Simulation summary

With r2SCAN, we obtain for TaAlGe (space group No. 43) a magnetic moment of 0.00 μB/atom.
With r2SCAN, we obtain for rutile niobium(IV) oxide a magnetic moment of 0.00 μB/atom.
Calculations on Bi$_2$SeS$_2$ (space group No. 62) with r2SCAN+D4 yield a magnetic moment of 0.00 μB/atom.
Calculations on Ba2MgO3 (space group P-3m1) with r2SCAN yield a magnetic moment of 0.00 μB/atom.
Calculations on wurtzite-derived Mg$_2$SbN$_3$ (space group No. 36) with r2SCAN yield a magnetic moment of 0.00 μB/atom.
Calculations on Sc$_3$InO (space group No. 221) with r2SCAN yield a magnetic moment of 0.00 μB/atom.
Calculations on NiAs-type nickel monotelluride with r2SCAN+rVV10 yield a magnetic moment of 0.00 μB/atom.
Calculations on Y4Ga2O (space group I4/mmm) with r2SCAN yield a magnetic moment of 0.00 μB/atom.
With r2SCAN, we obtain for Heusler Cu2HfAl (space group Fm-3m) a magnetic moment of 0.00 μB/atom.
With r2SCAN, we obtain for Ti$_2$NbAl$_5$ (space group No. 139) a magnetic moment of 0.00 μB/atom.
Calculations on WFeB (space group No. 62) with r2SCAN yield a magnetic moment of 0.00 μB/atom.
With r2SCAN, we obtain for CaZn2P2 (space group P-3m1) a magnetic moment of 0.00 μB/atom.
With r2SCAN, we obtain for Hf$_3$CoSi$_3$ (space group No. 12) a magnetic moment of 0.00 μB/atom.
Calculations on Sc$_4$GaTe$_3$ (space group No. 13) with r2SCAN+rVV10 yield a magnetic moment of 0.00 μB/atom.
Calculations on YScO3 (space group Pnma) with r2SCAN yield a magnetic moment of 0.00 μB/atom.
Calculations on V$_6$Ga$_2$N (space group No. 164) with r2SCAN yield a magnetic moment of 0.00 μB/atom.
Calculations on WAlGe (space group No. 153) with r2SCAN yield a magnetic moment of 0.00 μB/atom.
With r2SCAN, we obtain for Hf$_5$Sb$_4$ (space group No. 87) a magnetic moment of 0.00 μB/atom.
Calculations on La$_3$Ni$_2$B$_2$N$_3$ (space group No. 139) with r2SCAN yield a magnetic moment of 0.00 μB/atom.
Calculations on Zr$_3$AlC$_2$ MAX phase with r2SCAN yield a magnetic moment of 0.00 μB/atom.
With r2SCAN, we obtain for ζ-Ti$_4$N$_3$ a magnetic moment of 0.00 μB/atom.
With r2SCAN+rVV10, we obtain for monazite-type anhydrous calcium sulfate (space group No. 14) a magnetic moment of 0.00 μB/atom.
Calculations on CuHg2Te3 (space group Imm2) with r2SCAN+rVV10 yield a magnetic moment of 0.00 μB/atom.
With r2SCAN, we obtain for Nb$_4$O$_5$ (space group No. 137) a magnetic moment of 0.00 μB/atom.
Calculations on Li3Au3Sn2 (space group P-4m2) with r2SCAN yield a magnetic moment of 0.00 μB/atom.
With r2SCAN+D4, we obtain for WMo3Se8 (space group P-6m2) a magnetic moment of 0.00 μB/atom.
Calculations on ErScIn (space group P63/mmc) with r2SCAN (remark: 4f moments left out) yield a magnetic moment of 0.26 μB/atom.
Calculations on ScNi2In (space group Fm-3m) with r2SCAN yield a magnetic moment of 0.00 μB/atom.
With r2SCAN, we obtain for Zr$_6$N$_5$ (space group No. 12) a magnetic moment of 0.00 μB/atom.
With r2SCAN+rVV10, we obtain for In$_4$Bi$_3$Sb (space group No. 215) a magnetic moment of 0.00 μB/atom.
Calculations on Sr2Ti2Sb2OF2 (space group I4/mmm) with r2SCAN yield a magnetic moment of 0.00 μB/atom.
Calculations on CuGa$_3$P$_2$Te$_2$ (space group No. 115) with r2SCAN yield a magnetic moment of 0.00 μB/atom.